{"formula": "Ge", "case": "F–vacancy defect pair (F_i–Vac_Ge), total spin moment of 1 μB in the 0 charge state and 2 μB in the -1 charge state", "xc": "HSE06 + one-dimensional multiphonon theory", "remark": "the spin is unsure; from an extrapolated curve; other routes probably dominate; such values missed their lab check badly, and real capture can be far faster", "direct MPE hole capture cross section at 150 K (initial charge -1) [cm²]": 1.1e-17, "direct MPE hole capture cross section at 450 K (initial charge -1) [cm²]": 3.1e-15, "direct multiphonon rate coefficient for hole capture at room temperature into the defect with initial charge q = -1 [cm³/s]": 1.2e-08, "apparent activation energy Eσ for hole capture at charge -1, from the cross-section near 300 K [eV]": 0.12}